{"formula": "BaIrGeH", "sg": "P3m1, trigonal", "xc": "r2SCAN", "volume per atom [Å3/atom]": 20.7}